Computed values

Crystal & Space group & experiment & Functional & Calculated band gap [eV] \\
\hline
orthorhombic Rb$_{2}$UWSb$_{2}$O$_{12}$ & No. 26 & - & r²SCAN & 2.0 \\
tetragonal BiOI & No. 129 & band gap 1.77 eV & HSE06 & 2.3 \\
GdAl2 & Fd-3m & - & r²SCAN & 0.0 \\
Si2O(BO3)2 & P321 & - & GW (G₀W₀@r2SCAN) & 9.6 \\